[DFT-HSE06] BiAlPAs (P-4m2, #115), on the lattice of TlAlPAs: computed band gap = 0.00 eV
[DFT-PBEsol] YGe3 (Cmcm): computed band gap = 0.00 eV
[r2SCAN0] zinc-blende InP (F-43m), -2% biaxial strain in the (110) plane: computed band gap = 2.49 eV [expt.: unstrained InP (zincblende, F-43m): band gap 1.34 eV (300 K, direct)]
[HLE17] ZrHgSe2 (R3m): computed band gap = 0.19 eV
[DFT-r2SCAN] CaMn2As2 (P-3m1, #164), +1% biaxial strain in the (0001) plane (remark: not the ground state): computed band gap = 0.00 eV
[DD-r2SCANH] RbAcSe2 (P6_3/mmc, #194): computed band gap = 4.19 eV
[DFT-HSE06] Rb2ZrF4Cl2 (C2/m, #12), on the lattice of Rb2TiF4Cl2: computed band gap = 6.76 eV
[r2SCANh+SOC] Al2Te5 (Cmc2_1, #36), +2% biaxial strain in the (001) plane: computed band gap = 1.59 eV
[HSE06+D3] Mg2Al2S3Te2 (P-3m1, #164): computed band gap = 3.03 eV
[optB88-vdW] LuAgSSe (R-3m, #166), +3% biaxial strain in the (11-20) plane: computed band gap = 1.22 eV
[HSE12s+SOC] BaRhAg2 (R3m, #160): computed band gap = 0.00 eV
[DFT-r2SCAN] CsCu2Cl2I (P2_1/m, #11): computed band gap = 2.47 eV
[r2SCAN+D3(BJ)] Ge3Ga3Sb3SeS2 (P31m, #157), -1% uniaxial strain along [11-20]: computed band gap = 0.56 eV
[DFT-HSE06] InSiP (R3m): computed band gap = 1.51 eV
[DD-r2SCANH] KLi2VO4 (I-42m, #121), at 2.5 GPa: computed band gap = 7.30 eV
[DFT (LDA)] VNb2Pt (P42/mmc): computed band gap = 0.00 eV
[DFT-HSE06] ScTi2TaO8 (I-4m2): computed band gap = 4.32 eV
[B3PW91] In2Te3 (P2_1/m, #11): computed band gap = 1.26 eV [expt.: In2Te3 (sphalerite, high-temperature, F-43m): band gap 1.0 eV (298 K, approximate)]
[DFT-HSE06] Ga2BAs3 (I-4m2), +3% biaxial strain in the (001) plane, other dimensions held: computed band gap = 1.16 eV
[r2SCAN0] HgZnTe2 (R3m, #160): computed band gap = 1.56 eV
[DSH] CaMgTl2Br6 (R-3, #148): computed band gap = 5.67 eV
[DFT-HSE06] In2GaN3 (Cmc2_1, #36): computed band gap = 1.24 eV
[LDA+SOC] HfAlS (P4/nmm), on the lattice of HfGaS: computed band gap = 0.00 eV
[B3LYP] ZnS (P6222): computed band gap = 3.03 eV [expt.: ZnS (zincblende, F-43m): band gap 3.7 eV (300 K)]